| crystal | case | functional | remark | result |
|---|---|---|---|---|
| *N(CH₃)₃ → *CH₃N(CH₂)CH₃ + *H over Mo(110) | - | RPBE//rev-vdW-DF2 | not checked against measurements | energy of reaction with all species adsorbed separately -0.49 eV |
| W (110), bare | reaction HfCl4 → HfCl3* + Cl* at a full inhibitor layer of C6H6 (bound by C6H6 → C6H5* + ½ H2; 2.7 per nm²), less one molecule per cell,, cell footprint 1.48 nm² | optB88-vdW//r2SCAN+rVV10 | not checked against measurements | reaction energy to the adsorbed products, relative to the separated reactants -2.51 eV |